## the reaction Sc(Me-amd)Cp2* → ScCp2* + Me-amd* on Al/Sc-terminated Al3Sc(111) precovered with 2.0 Me-amd per nm², 2.03 nm² cell, Me-amd: N,N'-dimethylacetamidinate
rev-vdW-DF2 results
Sc–N distance in the transition state, breaking bond: 2.98 Å
imaginary frequency of the transition state (magnitude, rigid slab): 57 cm^-1
net Bader charge of the adsorbate at the transition state: -1.87 e
zero-point energy contribution to the forward activation barrier: -0.04 eV